Computed values

## C₃₂H₃₂ClN₄O₄Ru₂ in I4̄
r2SCAN+rVV10 results
electrons per atom (filled shells, N 2p): 4.0
band centre from the valence band top (filled shells, N 2p): -5.49 eV
electrons per atom (filled shells, H 1s): 0.7
band centre from the valence band top (filled shells, H 1s): -6.31 eV
electrons per atom (filled shells, Ru 4d): 6.4
band centre from the valence band top (filled shells, Ru 4d): -2.54 eV

## Sr3CaMg4 in P4/mmm
r²SCAN results
width of hyperbolic range: 0.00 eV
mean interband ε2 from 800 to 2500 nm: 14

## BaRuZn2In in P4/mmm
r²SCAN results
interband ε2 (0.5 eV): 8.9
interband ε2 (0.75 eV): 9.6
interband ε2 (1 eV): 5.0
interband ε2 (1.25 eV): 4.7
interband ε2 (1.5 eV): 6.1
interband ε2 (2 eV): 11

## NiC₄O₄·4H₂O in C2/c
r2SCAN+U+rVV10 results
electron mass (along c): 1.4 m_e
electron mass (along b): 9.1 m_e
electron mass (normal to the bc plane): 21 m_e

## Mn₃Cr₂Ge₃O₁₂ garnet
r2SCAN+U results
field gradient Vzz (O): 8.52 ×10²¹ V/m²
field gradient's asymmetry (O): 0.32
quadrupole coupling size (O): 5.27 MHz
highest NQR line (O): 1.55 MHz

## ordered KSe₀.₅S₁.₅ in P2₁/c
r2SCAN+rVV10 results
mean Bader charge (K): 0.82 e
mean Bader charge (Se): 0.61 e
mean Bader charge (S): -0.75 e

## C₁₄H₁₁BrClNO in P1̄
r2SCAN+rVV10 results
hole mass (at 6° from [1−11]): 0.89 m_e
hole mass (at 27° from a): 12 m_e

## LaP₃O₉ in C222₁
r²SCAN results
electron effective mass: 19.00 m_e

## Ca₃Al in Pnma
r²SCAN results
mean Bader charge (Ca): 1.14 e
mean Bader charge (Al): -3.41 e

## ScZrCu4Ga2 in P-6m2
r²SCAN results
resistivity times mean free path along worst axis: 25.1 ×10⁻¹⁶ Ω m²

## LaSc₂Co₉ in R3̄m
r²SCAN results
states at the Fermi level per eV per atom of its element (La 5d): 0.47
states at the Fermi level per eV per atom of its element (La 4f): 0.13
states at the Fermi level per eV per atom of its element (Sc 3d): 0.43
states at the Fermi level per eV per atom of its element (Co 3d): 1.01

## BaErF5 in C2/c
HSE06 results
remark: 4f levels left out
calculated band gap: 9.63 eV